DFT results

compound & system & functional & remark & bottleneck energy of the easiest permeation path through the glass, relative to the permeant in vacuum [eV] & percolation barrier for diffusion through the glass, measured from the deepest site [eV] \\
\hline
low-density SiO2 glass & one Xe atom, at the migration bottleneck of one glass model, inside a ring with 8 Si and 8 O members, centred 2.7 Å from the nearest atom before gas insertion, tightest contact 3.03 Å from guest Xe to host O & rev-vdW-DF2 on r2SCAN+rVV10 geometries & not checked against measurements; the glass is a bond-switching model & 0.50 & 0.86 \\